{"compound": "Hf3Co2Si3", "space_group": "Cmcm", "method": "r²SCAN", "electrons per atom (filled shells, Hf 5d)": 3.2, "band centre from the Fermi level (filled shells, Hf 5d) [eV]": -2.53, "electrons per atom (filled shells, Co 3d)": 8.0, "band centre from the Fermi level (filled shells, Co 3d) [eV]": -2.12, "electrons per atom (filled shells, Si 3p)": 3.0, "band centre from the Fermi level (filled shells, Si 3p) [eV]": -3.72}